Simulation summary

| Formula | Space group | Method | Remark | Magnetic moment [Bohr magnetons per atom] |
|---|---|---|---|---|
| SnHgCu₂Te₂S₂ | C2, #5 | r2SCAN+rVV10 | - | 0.00 |
| Ca₂TlCl₅ | Cmcm, #63 | r2SCAN+rVV10 | - | 0.00 |
| NaPr3Te4 | Pm-3m | r2SCAN+rVV10 | 4f moments left out | 0.00 |
| Sn₈NiLa₄ | Pmm2, #25 | r2SCAN+rVV10 | - | 0.00 |
| Ce2RhGe3 | Pmm2 | DFT (r2SCAN) | - | 0.15 |
| AuZr₂ | I4/mmm, #139 | DFT (r2SCAN) | - | 0.00 |
| NbSe | P-6m2 | r2SCAN+rVV10 | - | 0.00 |
| Ti₁₅CuS₃₂ | Cm, #8 | DFT (r2SCAN) | the magnetic order is undecided | 0.02 |